First-principles data

[r2SCAN+U] Li3MnO4 (Pmn2_1): nearest neighbours (Mn–O) = 1.69 Å, nearest neighbours (Li–O) = 1.92 Å
[r2SCAN+rVV10] Ti(SO4)2 (C2/m): nearest neighbours (S–O) = 1.42 Å, nearest neighbours (Ti–O) = 1.95 Å
[r2SCAN meta-GGA] NaPuO2 (C2/c): nearest neighbours (Pu–O) = 2.37 Å, nearest neighbours (Na–O) = 2.44 Å
[r2SCAN meta-GGA] Y3Rh2In4 (P-6): nearest neighbours (Rh–In) = 2.76 Å, nearest neighbours (Y–Rh) = 2.91 Å, nearest neighbours (In–In) = 2.97 Å